DFT results

## CsRbLi2I4 [Imm2], -2% biaxial strain in the (100) plane
rSCAN results
volume: 40.8 Å³ per atom